First-principles data

* calcium nickel oxide CaNi4O8 (space group R-3m, #166), -1.5% [0001] uniaxial strain, lateral dimensions fixed: DFT-r2SCAN average nearest-neighbor distance 1.916 Å, minimum distance from Ca to its nearest neighbors 2.338 Å, first-shell Ca bond distance (max.) 2.338 Å